## AlAu₄Ti₃ (space group I4/mmm)
r2SCAN meta-GGA results
interband ε2 at 0.5 eV: 47
interband ε2 at 0.75 eV: 31
interband ε2 at 1 eV: 32
interband ε2 at 1.25 eV: 30
interband ε2 at 1.5 eV: 26
interband ε2 at 2 eV: 16

## InPPbSr₂ (space group P2₁/m)
r2SCAN+rVV10 results
interband ε2 at 0.5 eV: 0.14
interband ε2 at 0.75 eV: 1.1
interband ε2 at 1 eV: 12
interband ε2 at 1.25 eV: 16
interband ε2 at 1.5 eV: 15
interband ε2 at 2 eV: 16

## GeLuRh (space group Pnma)
r2SCAN meta-GGA results
interband ε2 at 0.5 eV: 38
interband ε2 at 0.75 eV: 35
interband ε2 at 1 eV: 26
interband ε2 at 1.25 eV: 25
interband ε2 at 1.5 eV: 20
interband ε2 at 2 eV: 13

## NiAgSb2 (space group P-3m1)
r2SCAN meta-GGA results
interband ε2 at 3 eV: 14
interband ε2 at 5 eV: 6.6

## Mg2PdCu (space group P4/mmm)
r2SCAN meta-GGA results
interband ε2 at 0.5 eV: 49
interband ε2 at 0.75 eV: 29
interband ε2 at 1 eV: 14
interband ε2 at 1.25 eV: 12
interband ε2 at 1.5 eV: 6.9
interband ε2 at 2 eV: 5.6

## AgLa₄Sc (space group P4/mmm)
r2SCAN meta-GGA results
interband ε2 at 0.5 eV: 58
interband ε2 at 0.75 eV: 39
interband ε2 at 1 eV: 41
interband ε2 at 1.25 eV: 39
interband ε2 at 1.5 eV: 34
interband ε2 at 2 eV: 20

## CaIn₄Ru (space group Cmcm)
r2SCAN meta-GGA results
interband ε2 at 0.5 eV: 101
interband ε2 at 0.75 eV: 58
interband ε2 at 1 eV: 42
interband ε2 at 1.25 eV: 29
interband ε2 at 1.5 eV: 22
interband ε2 at 2 eV: 18

## MgMnRu2 (space group P4/mmm)
r2SCAN meta-GGA results
interband ε2 at 3 eV: 15
interband ε2 at 5 eV: 7.9